niobium nitride Nb4N5 (I-4m2, #119), (001) slab, slab: large by RPBE -> adsorption energy of CO by RPBE -0.46 eV
intermetallic TiRh3Ga2 (Cmmm, #65), (100) slab by RPBE -> adsorption energy of CO by RPBE -1.28 eV
intermetallic Ti2Rh3Ga (C2/m, #12), (001) slab by RPBE -> adsorption energy of CO by RPBE -0.97 eV
Ta9Au2 (P4/nmm), (001) surface, slab: large by RPBE -> adsorption energy of CO by RPBE -0.34 eV
titanium cadmium nitride Ti2CdN (R-3m, #166), (0001) slab by RPBE -> adsorption energy of CO by RPBE 0.11 eV
Bi4As3Se (Pm), (100) surface by RPBE (remark: relaxed again to a volume 9% larger than its try's) -> adsorption energy of CO by RPBE -0.01 eV
Cu2ZnSiSe2S2 (C2), (100) surface, slab: large by RPBE -> adsorption energy of CO by RPBE -0.57 eV
intermetallic Ti2RuOs (Fm-3m, #225), (110) slab by RPBE -> adsorption energy of CO by RPBE -2.19 eV
LaPdAsO (R-3m), (10-14) surface by RPBE -> adsorption energy of CO by RPBE -0.57 eV
LaPd6ThSe4S4 (P2/m, #10), (12-1) slab by RPBE -> adsorption energy of CO by RPBE -0.90 eV
Ti2TaGe2C2 (R-3m), (0001) surface, slab: large by RPBE -> adsorption energy of CO by RPBE -0.13 eV
plutonium molybdenum sulfide PuMo6S8 (R-3, #148), (11-20) slab by RPBE -> adsorption energy of CO by RPBE -1.00 eV